Simulation summary

Crystal, System, Method, Remark, Result
Si(111) with a monolayer of H (one on each outermost Si atom), "etch step (*Si)SiH2F + HF(g) + H2O(g) → *SiH + H2O(g) + SiH2F2(g) (HF breaking the last Si-Si back bond, with H2O as the proton's relay), cell area 1.15 nm²", RPBE//r2SCAN+rVV10, not checked against measurements, "pre-reaction coadsorption energy of the two molecules (negative values indicate binding) -0.28 eV; reaction energy from separated reactants to separated products -1.36 eV; reaction energy ΔE_r (free reactants to adsorbed products, desorption excluded) -1.20 eV; total desorption energy of the two gaseous products -0.16 eV"
"hydroxylated α-cristobalite SiO₂(101) (4.9 OH/nm², single silanols)", "etch step (*O)3SiF + HCl(g) + H2O(g) → (*O)2SiClF + *OH + H2O(g) (HCl breaking the Si-O back bond, with H2O as the proton's relay), cell area 1.63 nm²", rev-vdW-DF2//r2SCAN+rVV10, not checked against measurements, "pre-reaction coadsorption energy of the two molecules (negative values indicate binding) -0.81 eV; reaction energy from separated reactants to separated products 0.86 eV; ΔE_r for the most favorable site identified (isolated reactants → isolated products) 0.11 eV; reaction energy ΔE_r (free reactants to adsorbed products, desorption excluded) 0.32 eV"